According to r2SCAN+rVV10, an In atom (in C2H6In; bonded to 2 C, and to 2 O of the surface) of the adsorbed product of the step O-H* + InMe3 → O-InMe2* + CH4 on hydroxylated bixbyite Y2O3(111), with 3.1 bridging OH per nm² (coverage 0.52 per nm²) (remark: the product may have lower forms) has a min. In-C bond distance of 2.17 Å, a d_max(In–C) of 2.18 Å, a shortest In–O bond length to the surface of 2.21 Å, a length of the longest bond from indium to surface oxygen of 2.23 Å and a height above the topmost non-hydrogen atom of the adsorbate-free surface of 1.3 Å.